First-principles data

1. SrAgTeF(100) surface (No. 129), 10.7 Å film: DFT-HSE06 calculated band-gap energy 1.4 eV
2. C3N2H4I (No. 12), 2D slab, 1 layer: HSEsol calculated band-gap energy 3.7 eV
3. CaTiF6 (calcium hexafluorotitanate), slab model of the (001) surface, about 8 Å thick, with H for the outermost F: DFT-HSE06 calculated band-gap energy 4.5 eV
4. Pb2Sn2TeS3 (No. 123): MS1 calculated band-gap energy 0.0 eV
5. LiVTiSe4(010) surface (No. 8), 3.5 Å film: DFT-HSE06 calculated band-gap energy 1.8 eV
6. TaCo(010) surface (No. 63), 4.1 Å film: r2SCAN+rVV10 calculated band-gap energy 0.0 eV
7. WMoS3Se (No. 10), 2D slab, 1 layer: LAK calculated band-gap energy 1.9 eV
8. Fe8Co2Si (No. 12): DFT-r2SCAN calculated band-gap energy 0.0 eV
9. tetragonal Cs2AgF4(100) surface, 11.1 Å film: optPBE-vdW calculated band-gap energy 0.0 eV [experiment: bulk Cs2AgF4 (phase not stated): optical gap 2.2 eV (charge-transfer absorption, optical absorption)]
10. Ca2Ni2Ge, slab model of the (100) surface, about 9 Å thick (on the ordered crystal's own axes), with Sr for the outermost Ca: HSE03 calculated band-gap energy 0.0 eV
11. Rb2Na3Br5 (C2/m), (010) surface, 8.9 Å film: DFT (LDA) calculated band-gap energy 3.5 eV
12. TiNb2Mo3(110) surface (No. 123), 6.7 Å film: DFT-HSE06 calculated band-gap energy 0.0 eV
13. Sc4Pd2Al (No. 166): WC calculated band-gap energy 0.0 eV
14. RhInBi (F-43m), (110) surface, 11.4 Å film: SG4 calculated band-gap energy 0.0 eV
15. VAl5(10-10) surface (No. 182), 8.4 Å film: DFT-r2SCAN calculated band-gap energy 0.0 eV
16. HfTiV2O8, slab model of the (100) surface, about 10 Å thick (on the ordered crystal's own axes), with S for the outermost O: DFT-r2SCAN calculated band-gap energy 0.0 eV
17. Sr8TeSe3H8 (No. 12): DFT-HSE06 calculated band-gap energy 2.8 eV
18. WIrRh(010) surface (No. 11), 6.5 Å film: HISS calculated band-gap energy 0.0 eV
19. TaNbCo4Ga2 (No. 123): WC calculated band-gap energy 0.0 eV
20. Cs2CoSe2F (No. 164): DD-r2SCANH+SOC calculated band-gap energy 1.9 eV
21. YNb2O6(010) surface (No. 12), 3.8 Å film: DFT-HSE06 calculated band-gap energy 0.0 eV
22. Hf4AuC2P(11-20) surface (No. 187), 6.6 Å film: DFT-HSE06 calculated band-gap energy 0.0 eV
23. ScPbIO6 (P312), (11-20) surface, 5.4 Å film: DFT (LDA) calculated band-gap energy 2.1 eV
24. Ti4CoIr3 (No. 65): DFT-HSE06 calculated band-gap energy 0.0 eV
25. KAg3ClF5 (No. 6): DFT-PBEsol calculated band-gap energy 0.0 eV
26. In2GeSTe2(110) surface (No. 107), 5.9 Å film: DFT-HSE06 calculated band-gap energy 0.0 eV
27. YHfN2(11-20) surface (No. 166), 8.2 Å film: DFT-HSE06 calculated band-gap energy 0.0 eV
28. Ag8In3(110) surface (No. 12), 7.4 Å film: DFT-PBEsol calculated band-gap energy 0.0 eV
29. MgLa2Al(110) surface (No. 123), 5.3 Å film: r2SCAN+D3(BJ)-ATM calculated band-gap energy 0.0 eV
30. Ag4SnSe5, (001) film, about 8 Å thick, with Ti for the outermost Sn: SOGGA calculated band-gap energy 0.0 eV
31. BaIr2Sn2(100) surface (No. 129), 9.1 Å film: DFT-PBEsol calculated band-gap energy 0.0 eV
32. SrRuNiO6 (P312), (11-20) surface, 10.0 Å film: DFT-HSE06 calculated band-gap energy 1.7 eV